| formula | symmetry | system | functional | remark | result |
|---|---|---|---|---|---|
| beta-Si3N4 | P63/m | C on Si's site next to Ti on Si's site, net spin 1 μB at charge -1 and 0 μB at charge -2, in a metastable form at charge -2 | r2SCAN + one-dimensional multiphonon theory with HSE06 coupling | it has rearranged away from the named sites; a lower electronic state was found; one vibration describes it poorly; such values missed their lab check badly, and real capture can be far faster | direct multiphonon electron capture cross-section at 300 K, charge state -1 1.3e-17 cm² |
| a free-standing (100) film of 6 cation layers cut from polar orthorhombic (Pca21) ZrO2 | - | polar axis c, 1×2 cell, bare, doped with 2 Sm for Zr and 1 O vacancy per 51 Å² cell, dopants in the middle layers | r2SCAN+rVV10 | not checked against measurements; the doped film is only metastable; includes a rearrangement of a face | samarium dissolution energy (bixbyite Sm₂O₃ in, monoclinic ZrO₂ out) 0.749 eV per Sm; magnitude of the change in the vacuum-level step ΔE_vac due to doping 0.36 eV |
| fluorinated (1̄11)-oriented slab of monoclinic HfO₂ with 18.3 × 10¹⁴ fluorine atoms per cm² | - | ligand transfer F* + CH3COOH → CH3COO* + HF, which hands CH3COO to a top Hf atom (originally bonded to 5 F and 3 O), 1.31 nm² slab cell | HSE06-D3(BJ)//r2SCAN+rVV10 | not checked against measurements; other bonds change too; the starting site has a lower form; the surface is metastable, as it has a lower form | reaction energy from the separated reactants to the adsorbed products, before desorption -0.54 eV |
| a-InGaZnO (In:Ga:Zn = 2:1:2) | - | O atom (bonded to 1 In and 2 Zn; 3.40 Å from the defect) at an O vacancy (charge +2; the missing O was bonded to 2 In and 1 Ga; nearest metals Ga at 2.0 Å, In at 2.2 Å, In at 2.5 Å, Ga at 3.3 Å and Zn at 3.6 Å) | HSE06 on r2SCAN geometries | such values missed their lab check; a learned potential made the glass; includes a lasting rearrangement of the glass; the sign means little, as η is near 1 | oxygen-17 quadrupolar coupling C_Q -1.55 MHz |
| bare W(110) | - | Al atom (in AlCl2; bonded to 2 Cl, and to 4 W of the surface) of the adsorbed product of the step AlCl3 → AlCl2* + Cl*, coverage 0.88 per nm² | PBEsol ΔSCF on r2SCAN+rVV10 geometries | not checked against measurements; the product may have lower forms | E_B(Al 2p3/2) + Φ(adsorbate-free surface) − E_B(Al 2p3/2 of Al bonded to 3 Cl in gas-phase AlCl₃) -4.49 eV |
| SiCl₄* dissociating to SiCl₃* + Cl* on Ni/Si-terminated NiSi(111) at 1.3 iPr-amd/nm² | - | 1.54 nm² cell, iPr-amd: N,N'-diisopropylacetamidinate | RPBE//rev-vdW-DF2 | DFT didn't follow the whole path; the reactant is unbound in this method, so this means little | energy barrier for the surface reaction from the adsorbed initial state 1.54 eV |
| zinc-blende SiGe | F-43m | Hg on Si's site, an ordered alloy, charge 0, spin 1, about C3v symmetry | DFT-HSE06 | the ground state is unsure | net unpaired spin on all germanium atoms combined 1.21 electrons; net unpaired spin on all mercury atoms combined 0.24 electrons; net unpaired spin on all silicon atoms combined 0.55 electrons |
| otherwise Cl-passivated Ge(001)-2×1 surface | - | reaction Si3H8(g) → SiH(SiH3)2* + H* (dissociative adsorption) at the two atoms of one dimer (bare Ge and bare Ge), in-plane supercell area 2.56 nm² | rev-vdW-DF2//r2SCAN+rVV10 | r2SCAN+rVV10 missed its lab check on barriers | ΔE‡ (from the adsorbed state) 0.64 eV; apparent activation energy (TS relative to the separated reactants) -0.18 eV; E_a,rev 1.27 eV; overall activation energy, largest rise from any state to a later one 0.64 eV |